Simulation summary

r2SCAN+rVV10 run on a 5-atom Co cluster on α-cristobalite SiO2(101) with 4.9 Cl per nm², lowest form found, unreacted with the surface (remark: this method missed its lab check; rests on an intact structure that is metastable against reacting with the surface; the heaped form may be barely stable, or a saddle; the reference is hcp Co, though this method puts fcc lower) finished: energy per metal atom referenced to the bulk phase of the metal = 2.59 eV
r2SCAN+rVV10 run on Co 4-mer on clean Si(100) reconstructed p(2×2) with buckled dimers, lowest-energy structure found, unreacted with the surface (remark: this method missed its lab check; an atom lies within the surface; rests on an intact structure that is metastable against reacting with the surface; its magnetic state differs between methods; the flat form isn't level; the reference is hcp Co, though this method puts fcc lower) finished: energy per metal atom referenced to the bulk phase of the metal = 0.55 eV
r2SCAN+rVV10 run on 3-atom Pd cluster on hydroxylated monoclinic HfO2(-111), with 2.3 terminal OH and 2.3 bridging OH per nm², lowest-energy structure found, unreacted with the surface (remark: this method missed its lab check; this method wrongly makes the bulk metal magnetic) finished: energy per metal atom referenced to the bulk phase of the metal = 1.86 eV
rev-vdW-DF2 run on Re 3-mer on clean Ge(100) reconstructed p(2×2) with buckled dimers, putative global minimum, including any reaction with the surface (remark: the same calculation in r2SCAN+rVV10 missed its lab check; may include a change of the surface itself; an atom lies within the surface; the lowest form lies wholly beneath the top layer; it reacts with the surface, and a lower structure may well be missing) finished: energy per metal atom referenced to the bulk phase of the metal = 1.15 eV, Eb/n relative to isolated gas-phase atoms (positive = bound) = 6.94 eV